Simulation summary

Within HSE, LaMoO₄ in No. 15 is found to have an optical permittivity ε_opt of 4.62, a refr. index of 2.15, a double refraction of 0.123, an electronic zero-frequency reflectivity R(0) of 0.133 and a clamped-ion polarisability of 10.8 Å³ per formula unit.
Within r2SCAN+U+rVV10 and HSE06, ZnMn3O10 in P1 is found to have an optical permittivity ε_opt of 4.22, an ε_ion of 5.23, a refr. index of 2.06, a double refraction of 0.738, an electronic zero-frequency reflectivity R(0) of 0.119 and a clamped-ion polarisability of 22.0 Å³ per formula unit.
LaBiCu₂O₂Te₂ in No. 99 was studied in r²SCAN, where its optical permittivity ε_opt equals 13.7, its refr. index equals 3.70, its double refraction equals 0.622, its electronic zero-frequency reflectivity R(0) equals 0.330, its clamped-ion polarisability equals 31.0 Å³ per formula unit and its highest polar LO phonon frequency equals 474 cm⁻¹.
Na₃RhCl₆ in No. 163 was studied in HSE, where its optical permittivity ε_opt equals 2.86, its refr. index equals 1.69, its double refraction equals 0.025, its electronic zero-frequency reflectivity R(0) equals 0.066 and its clamped-ion polarisability equals 22.0 Å³ per formula unit.